SCAN+rVV10 predicts that Ca₄SeSF₄ (C2/m) has an energy of mixing from Ca2SF2 and Ca2SeF2 in the P-3m1 structure of 4.299 meV/atom.